elementary step RhH(PF<sub>3</sub>)* → Rh(PF<sub>3</sub>)* + H* at the Al/Rh-terminated (110) surface of RhAl by harmonic transition-state theory on RPBE//rev-vdW-DF2 => decadic logarithm of the forward rate coefficient in s⁻¹ at 200 °C 11.0, decadic logarithm of the forward rate coefficient in s⁻¹ at 300 °C 11.4, decadic logarithm of the forward rate coefficient in s⁻¹ at 400 °C 11.7, base-10 logarithm of the per-site reverse rate constant in s⁻¹ at 300 °C and unit coverages 12.8
elementary step TiHNCl* → TiNCl* + H* at the N/Ti-terminated (100) surface of TiN by harmonic transition-state theory on r2SCAN+rVV10//rev-vdW-DF2 (remark: the same calculation in rev-vdW-DF2 missed its lab check on barriers) => decadic logarithm of the forward rate coefficient in s⁻¹ at 200 °C -4.8, decadic logarithm of the forward rate coefficient in s⁻¹ at 300 °C -1.6, decadic logarithm of the forward rate coefficient in s⁻¹ at 400 °C 0.6, base-10 logarithm of the per-site reverse rate constant in s⁻¹ at 300 °C and unit coverages 7.2
the reaction Hhfac* → hfac* + H* on Ru(0001), Hhfac: hexafluoroacetylacetone (enol), hfac: hexafluoroacetylacetonate by harmonic transition-state theory on r2SCAN+rVV10//rev-vdW-DF2 (remark: the same calculation in rev-vdW-DF2 missed its lab check on barriers) => decadic logarithm of the forward rate coefficient in s⁻¹ at 200 °C 6.3, decadic logarithm of the forward rate coefficient in s⁻¹ at 300 °C 7.5, decadic logarithm of the forward rate coefficient in s⁻¹ at 400 °C 8.4, base-10 logarithm of the per-site reverse rate constant in s⁻¹ at 300 °C and unit coverages 1.5, log10 of the reaction probability per incident gas molecule at 300 °C 0.0
CF<sub>3</sub>C(O)<sub>2</sub>CC(CF<sub>3</sub>)O* dissociation to CF<sub>3</sub>C(O)CC(CF<sub>3</sub>)O* + O* at the (211) surface of rhodium by harmonic transition-state theory on optB88-vdW//rev-vdW-DF2 (remark: the same calculation in rev-vdW-DF2 missed its lab check on barriers) => decadic logarithm of the forward rate coefficient in s⁻¹ at 200 °C 9.3, decadic logarithm of the forward rate coefficient in s⁻¹ at 300 °C 10.0, decadic logarithm of the forward rate coefficient in s⁻¹ at 400 °C 10.5, base-10 logarithm of the per-site reverse rate constant in s⁻¹ at 300 °C and unit coverages 3.8
SiBr(CH<sub>3</sub>)<sub>3</sub>* fragmentation step giving SiBr(CH<sub>3</sub>)<sub>2</sub>* + CH<sub>3</sub>* on an Mo(110) slab by harmonic transition-state theory on r2SCAN+rVV10//rev-vdW-DF2 (remark: the same calculation in rev-vdW-DF2 missed its lab check on barriers; the path may rise further; only an estimate, as no saddle converged; further bonds break past the saddle) => decadic logarithm of the forward rate coefficient in s⁻¹ at 200 °C 5.3, decadic logarithm of the forward rate coefficient in s⁻¹ at 300 °C 6.7, decadic logarithm of the forward rate coefficient in s⁻¹ at 400 °C 7.7, log10 of the reaction probability per incident gas molecule at 300 °C -1.5
reaction Al(Me-amd)(CH3)2* → Al(CH3)2* + Me-amd* on Al-terminated θ-CuAl2(001), Me-amd: N,N'-dimethylacetamidinate by harmonic transition-state theory on optB88-vdW//rev-vdW-DF2 (remark: the same calculation in rev-vdW-DF2 missed its lab check on barriers) => decadic logarithm of the forward rate coefficient in s⁻¹ at 200 °C 7.8, decadic logarithm of the forward rate coefficient in s⁻¹ at 300 °C 9.0, decadic logarithm of the forward rate coefficient in s⁻¹ at 400 °C 9.8, base-10 logarithm of the per-site reverse rate constant in s⁻¹ at 300 °C and unit coverages 11.9, log10 of the reaction probability per incident gas molecule at 300 °C 0.0
WO(OH)* fragmentation step giving WO* + OH* on an W(110) slab by harmonic transition-state theory on optB88-vdW//rev-vdW-DF2 (remark: the same calculation in rev-vdW-DF2 missed its lab check on barriers) => decadic logarithm of the forward rate coefficient in s⁻¹ at 200 °C 1.2, decadic logarithm of the forward rate coefficient in s⁻¹ at 300 °C 3.2, decadic logarithm of the forward rate coefficient in s⁻¹ at 400 °C 4.7, base-10 logarithm of the per-site reverse rate constant in s⁻¹ at 300 °C and unit coverages 10.1
reaction cod* → cyclo[CH2CH2CHCHCH2CHCHCH]* + H* on Al/Ir-terminated IrAl(110), cod: 1,5-cyclooctadiene by harmonic transition-state theory on RPBE//rev-vdW-DF2 => decadic logarithm of the forward rate coefficient in s⁻¹ at 200 °C 4.9, decadic logarithm of the forward rate coefficient in s⁻¹ at 300 °C 6.3, decadic logarithm of the forward rate coefficient in s⁻¹ at 400 °C 7.3, base-10 logarithm of the per-site reverse rate constant in s⁻¹ at 300 °C and unit coverages 6.3, log10 of the reaction probability per incident gas molecule at 300 °C -12.0
the reaction SiH4* → SiH3* + H* on Ni/Si-terminated NiSi(111) by harmonic transition-state theory on rev-vdW-DF2 (remark: this method missed its lab check on barriers; the saddle is mainly another motion than the bond's breaking) => decadic logarithm of the forward rate coefficient in s⁻¹ at 200 °C 9.3, decadic logarithm of the forward rate coefficient in s⁻¹ at 300 °C 9.7, decadic logarithm of the forward rate coefficient in s⁻¹ at 400 °C 9.9, base-10 logarithm of the per-site reverse rate constant in s⁻¹ at 300 °C and unit coverages 0.3, log10 of the reaction probability per incident gas molecule at 300 °C -1.9
Hf(NH)I₃(ad) → Hf(HI)NI₂(ad) on HfN(100) (Hf/N-terminated) by harmonic transition-state theory on RPBE//rev-vdW-DF2 (remark: the program warned about an electronic state) => decadic logarithm of the forward rate coefficient in s⁻¹ at 200 °C -17.8, decadic logarithm of the forward rate coefficient in s⁻¹ at 300 °C -12.3, decadic logarithm of the forward rate coefficient in s⁻¹ at 400 °C -8.3, base-10 logarithm of the reverse reaction rate constant in s⁻¹ at 300 °C 13.1
the reaction CHCHCHCHC* → CHCHCHC* + CH* on Ir(111) by harmonic transition-state theory on r2SCAN+rVV10//rev-vdW-DF2 (remark: the same calculation in rev-vdW-DF2 missed its lab check on barriers) => decadic logarithm of the forward rate coefficient in s⁻¹ at 200 °C 1.5, decadic logarithm of the forward rate coefficient in s⁻¹ at 300 °C 3.6, decadic logarithm of the forward rate coefficient in s⁻¹ at 400 °C 5.1, base-10 logarithm of the per-site reverse rate constant in s⁻¹ at 300 °C and unit coverages 1.7
Ta(NH<sub>2</sub>)Cl* → TaCl* + NH<sub>2</sub>* on TaN(10-11) (ε phase, N-term.) by harmonic transition-state theory on r2SCAN+rVV10//rev-vdW-DF2 (remark: the same calculation in rev-vdW-DF2 missed its lab check on barriers) => decadic logarithm of the forward rate coefficient in s⁻¹ at 200 °C 5.7, decadic logarithm of the forward rate coefficient in s⁻¹ at 300 °C 7.0, decadic logarithm of the forward rate coefficient in s⁻¹ at 400 °C 7.9, base-10 logarithm of the per-site reverse rate constant in s⁻¹ at 300 °C and unit coverages 6.5
reaction Ti(C6H6)2* → Ti(cyclo[CCHCHCHCHCH])(C6H6)* + H* on Si-terminated TiSi(210) (axes b < c < a) by harmonic transition-state theory on RPBE//rev-vdW-DF2 => decadic logarithm of the forward rate coefficient in s⁻¹ at 200 °C 1.2, decadic logarithm of the forward rate coefficient in s⁻¹ at 300 °C 3.0, decadic logarithm of the forward rate coefficient in s⁻¹ at 400 °C 4.2, base-10 logarithm of the per-site reverse rate constant in s⁻¹ at 300 °C and unit coverages 8.3, log10 of the reaction probability per incident gas molecule at 300 °C -15.0
CH<sub>3</sub>CH(CH<sub>3</sub>)NCHCO* fragmentation step giving CH<sub>3</sub>CH(CH<sub>3</sub>)NCH* + CO* on an Ni(111) slab by harmonic transition-state theory on r2SCAN+rVV10//rev-vdW-DF2 (remark: the same calculation in rev-vdW-DF2 missed its lab check on barriers) => decadic logarithm of the forward rate coefficient in s⁻¹ at 200 °C 9.2, decadic logarithm of the forward rate coefficient in s⁻¹ at 300 °C 9.9, decadic logarithm of the forward rate coefficient in s⁻¹ at 400 °C 10.5, base-10 logarithm of the per-site reverse rate constant in s⁻¹ at 300 °C and unit coverages 1.4
the reaction Mo(N(CH3)2)4* → Mo(CH3NCH2)(N(CH3)2)3* + H* on Si-terminated hexagonal MoSi2(10-11) by harmonic transition-state theory on optB88-vdW//rev-vdW-DF2 (remark: the same calculation in rev-vdW-DF2 missed its lab check on barriers; the barrier may be too low, as DFT didn't follow the whole path) => decadic logarithm of the forward rate coefficient in s⁻¹ at 200 °C 6.0, decadic logarithm of the forward rate coefficient in s⁻¹ at 300 °C 7.5, decadic logarithm of the forward rate coefficient in s⁻¹ at 400 °C 8.6, base-10 logarithm of the per-site reverse rate constant in s⁻¹ at 300 °C and unit coverages 3.7, log10 of the reaction probability per incident gas molecule at 300 °C 0.0
reaction of adsorbed Co(CH<sub>2</sub>CHCH<sub>2</sub>) with adsorbed H to give adsorbed Co and adsorbed CH<sub>3</sub>CHCH<sub>2</sub> on Al/Co-terminated CoAl(110) by harmonic transition-state theory on optB88-vdW//rev-vdW-DF2 (remark: the same calculation in rev-vdW-DF2 missed its lab check on barriers; the program warned about an electronic state) => log₁₀(k<sub>1</sub>/s⁻¹), forward step, per site with θ = 1 for each adsorbed reactant, T = 200 °C -3.1, log₁₀(k<sub>1</sub>/s⁻¹), forward step, per site with θ = 1 for each adsorbed reactant, T = 300 °C -0.4, log₁₀(k<sub>1</sub>/s⁻¹), forward step, per site with θ = 1 for each adsorbed reactant, T = 400 °C 1.5, base-10 logarithm of the per-site reverse rate constant in s⁻¹ at 300 °C and unit coverages 3.5
surface reaction Al(CH<sub>3</sub>)<sub>3</sub>F* + TiF<sub>3</sub>* → Al(CH<sub>3</sub>)<sub>2</sub>F* + Ti(CH<sub>3</sub>)F<sub>3</sub>* on the Al-terminated γ-TiAl(110) surface by harmonic transition-state theory on r2SCAN+rVV10//rev-vdW-DF2 (remark: the same calculation in rev-vdW-DF2 missed its lab check on barriers; the energy of spin polarization is rev-vdW-DF2's; a lower minimum lies just before the saddle; the slab's lower magnetic state isn't used) => log₁₀(k<sub>1</sub>/s⁻¹), forward step, per site with θ = 1 for each adsorbed reactant, T = 200 °C 7.8, log₁₀(k<sub>1</sub>/s⁻¹), forward step, per site with θ = 1 for each adsorbed reactant, T = 300 °C 8.7, log₁₀(k<sub>1</sub>/s⁻¹), forward step, per site with θ = 1 for each adsorbed reactant, T = 400 °C 9.3
the reaction Pt(CH3)3(Cp)* → Pt(CH3)3* + (Cp)* on Si-terminated PtSi(011) (axes b < a < c) by harmonic transition-state theory on RPBE//rev-vdW-DF2 (remark: the path may rise further; only an estimate, as no saddle converged; the reactant is unbound in this method, so this means little) => decadic logarithm of the forward rate coefficient in s⁻¹ at 200 °C 6.2, decadic logarithm of the forward rate coefficient in s⁻¹ at 300 °C 7.4, decadic logarithm of the forward rate coefficient in s⁻¹ at 400 °C 8.3
elementary step SiH<sub>3</sub>Cl* → SiH<sub>2</sub>Cl* + H* on the Si-terminated (011) surface of IrSi (axes b < a < c) by harmonic transition-state theory on rev-vdW-DF2 (remark: this method missed its lab check on barriers) => decadic logarithm of the forward rate coefficient in s⁻¹ at 200 °C 11.9, decadic logarithm of the forward rate coefficient in s⁻¹ at 300 °C 11.8, decadic logarithm of the forward rate coefficient in s⁻¹ at 400 °C 11.8, base-10 logarithm of the per-site reverse rate constant in s⁻¹ at 300 °C and unit coverages -1.1, log10 of the reaction probability per incident gas molecule at 300 °C -0.3
CH<sub>3</sub>CH(CH<sub>3</sub>)O_ads → CH<sub>3</sub>C(CH<sub>3</sub>)O_ads + H_ads on aluminum-terminated Al<sub>3</sub>Ti(110) by harmonic transition-state theory on RPBE//rev-vdW-DF2 => decadic logarithm of the forward rate coefficient in s⁻¹ at 200 °C -2.9, decadic logarithm of the forward rate coefficient in s⁻¹ at 300 °C 0.0, decadic logarithm of the forward rate coefficient in s⁻¹ at 400 °C 2.0, base-10 logarithm of the per-site reverse rate constant in s⁻¹ at 300 °C and unit coverages 11.2
Pt(CH<sub>3</sub>)<sub>3</sub>* fragmentation step giving Pt(CH<sub>3</sub>)<sub>2</sub>* + CH<sub>3</sub>* on an Pt(111) slab by harmonic transition-state theory on optB88-vdW//rev-vdW-DF2 (remark: the same calculation in rev-vdW-DF2 missed its lab check on barriers) => decadic logarithm of the forward rate coefficient in s⁻¹ at 200 °C 5.6, decadic logarithm of the forward rate coefficient in s⁻¹ at 300 °C 6.8, decadic logarithm of the forward rate coefficient in s⁻¹ at 400 °C 7.7, base-10 logarithm of the per-site reverse rate constant in s⁻¹ at 300 °C and unit coverages 3.7
the reaction Al(C2H5)Cl2* → Al(C2H5)Cl* + Cl* on Al-terminated RuAl(100) by harmonic transition-state theory on rev-vdW-DF2 (remark: this method missed its lab check on barriers) => decadic logarithm of the forward rate coefficient in s⁻¹ at 200 °C 7.5, decadic logarithm of the forward rate coefficient in s⁻¹ at 300 °C 8.5, decadic logarithm of the forward rate coefficient in s⁻¹ at 400 °C 9.1, base-10 logarithm of the per-site reverse rate constant in s⁻¹ at 300 °C and unit coverages 12.0, log10 of the reaction probability per incident gas molecule at 300 °C 0.0
reaction dmap* + NH3* → Hdmap* + NH2* on Cu(111), Hdmap: 1-dimethylamino-2-propanol, dmap: 1-dimethylamino-2-propoxide by harmonic transition-state theory on r2SCAN+rVV10//rev-vdW-DF2 (remark: the same calculation in rev-vdW-DF2 missed its lab check on barriers) => log₁₀(k<sub>1</sub>/s⁻¹), forward step, per site with θ = 1 for each adsorbed reactant, T = 200 °C 1.8, log₁₀(k<sub>1</sub>/s⁻¹), forward step, per site with θ = 1 for each adsorbed reactant, T = 300 °C 3.6, log₁₀(k<sub>1</sub>/s⁻¹), forward step, per site with θ = 1 for each adsorbed reactant, T = 400 °C 4.8, base-10 logarithm of the per-site reverse rate constant in s⁻¹ at 300 °C and unit coverages 12.0
reaction Co(cyclo[C(CHCH3)CHCHCHCH])(EtCp)* → Co(EtCp)* + cyclo[C(CHCH3)CHCHCHCH]* on Co(0001) by harmonic transition-state theory on RPBE//rev-vdW-DF2 => decadic logarithm of the forward rate coefficient in s⁻¹ at 200 °C 4.7, decadic logarithm of the forward rate coefficient in s⁻¹ at 300 °C 6.2, decadic logarithm of the forward rate coefficient in s⁻¹ at 400 °C 7.3, base-10 logarithm of the per-site reverse rate constant in s⁻¹ at 300 °C and unit coverages -9.4
TiBr<sub>4</sub>* dissociation to TiBr<sub>3</sub>* + Br* over Ti-precovered (17.6 nm⁻²), Si-terminated C54-TiSi<sub>2</sub>(111), A = 1.36 nm² by harmonic transition-state theory on r2SCAN+rVV10//rev-vdW-DF2 (remark: the same calculation in rev-vdW-DF2 missed its lab check on clean surfaces' barriers; the program warned about an electronic state; it may split as it lands; may include the slab's own magnetism; may be too fast, as any rise to the separated fragments isn't counted) => decadic logarithm of the forward rate coefficient in s⁻¹ at 200 °C 10.9, decadic logarithm of the forward rate coefficient in s⁻¹ at 300 °C 11.2, decadic logarithm of the forward rate coefficient in s⁻¹ at 400 °C 11.4
the reaction Ru(acac)* → Ru* + acac* on Ru/Si-terminated CsCl-type RuSi(110), acac: acetylacetonate by harmonic transition-state theory on rev-vdW-DF2 (remark: this method missed its lab check on barriers) => decadic logarithm of the forward rate coefficient in s⁻¹ at 200 °C 1.4, decadic logarithm of the forward rate coefficient in s⁻¹ at 300 °C 3.4, decadic logarithm of the forward rate coefficient in s⁻¹ at 400 °C 4.8, base-10 logarithm of the per-site reverse rate constant in s⁻¹ at 300 °C and unit coverages 10.6
the reaction AlH3(N(CH3)3)* → AlH3* + N(CH3)3* on Al/Ni-terminated NiAl(110) precovered with 12.8 Al per nm², 0.94 nm² cell by harmonic transition-state theory on RPBE//rev-vdW-DF2 (remark: only an estimate, as no saddle converged; may be too fast, as any rise to the separated fragments isn't counted) => decadic logarithm of the forward rate coefficient in s⁻¹ at 200 °C 12.5, decadic logarithm of the forward rate coefficient in s⁻¹ at 300 °C 12.9, decadic logarithm of the forward rate coefficient in s⁻¹ at 400 °C 13.1, log10 of the reaction probability per incident gas molecule at 300 °C -1.6
formation of Mo(NH)* and HI* from Mo(HI)(NH)* on the Mo/N-terminated (001) facet of β-phase Mo<sub>2</sub>N by harmonic transition-state theory on rev-vdW-DF2 (remark: this method missed its lab check on barriers) => decadic logarithm of the forward rate coefficient in s⁻¹ at 200 °C 9.2, decadic logarithm of the forward rate coefficient in s⁻¹ at 300 °C 9.9, decadic logarithm of the forward rate coefficient in s⁻¹ at 400 °C 10.3
reaction AlH(N(CH3)3)* → Al(N(CH3)3)* + H* on Al-terminated Al3Ta(110) by harmonic transition-state theory on r2SCAN+rVV10//rev-vdW-DF2 (remark: the same calculation in rev-vdW-DF2 missed its lab check on barriers; the saddle has no imaginary mode on a rigid slab) => decadic logarithm of the forward rate coefficient in s⁻¹ at 200 °C 6.9, decadic logarithm of the forward rate coefficient in s⁻¹ at 300 °C 7.9, decadic logarithm of the forward rate coefficient in s⁻¹ at 400 °C 8.7, base-10 logarithm of the per-site reverse rate constant in s⁻¹ at 300 °C and unit coverages 11.9
reaction C2H2* → 2 CH* on Si-terminated MnP-type RhSi(011) (axes b < a < c) by harmonic transition-state theory on r2SCAN+rVV10//rev-vdW-DF2 (remark: the same calculation in rev-vdW-DF2 missed its lab check on barriers) => decadic logarithm of the forward rate coefficient in s⁻¹ at 200 °C -13.8, decadic logarithm of the forward rate coefficient in s⁻¹ at 300 °C -9.1, decadic logarithm of the forward rate coefficient in s⁻¹ at 400 °C -5.7, base-10 logarithm of the per-site reverse rate constant in s⁻¹ at 300 °C and unit coverages 3.7, log10 of the reaction probability per incident gas molecule at 300 °C -5.9
elementary step NbCl<sub>2</sub>(ads) + H(ads) → NbCl(ads) + HCl(ads) on the Si-terminated (10-12) surface of NbSi<sub>2</sub> by harmonic transition-state theory on optB88-vdW//rev-vdW-DF2 (remark: the same calculation in rev-vdW-DF2 missed its lab check on barriers; the surface itself rearranges) => log₁₀(k<sub>1</sub>/s⁻¹), forward step, per site with θ = 1 for each adsorbed reactant, T = 200 °C -3.0, log₁₀(k<sub>1</sub>/s⁻¹), forward step, per site with θ = 1 for each adsorbed reactant, T = 300 °C 0.1, log₁₀(k<sub>1</sub>/s⁻¹), forward step, per site with θ = 1 for each adsorbed reactant, T = 400 °C 2.2
CH<sub>3</sub>NCN(ads) → CH<sub>3</sub>N(ads) + CN(ads) on CoSi<sub>2</sub>(111) with Si termination by harmonic transition-state theory on rev-vdW-DF2 (remark: this method missed its lab check on barriers) => decadic logarithm of the forward rate coefficient in s⁻¹ at 200 °C 3.6, decadic logarithm of the forward rate coefficient in s⁻¹ at 300 °C 5.1, decadic logarithm of the forward rate coefficient in s⁻¹ at 400 °C 6.2, base-10 logarithm of the per-site reverse rate constant in s⁻¹ at 300 °C and unit coverages 8.3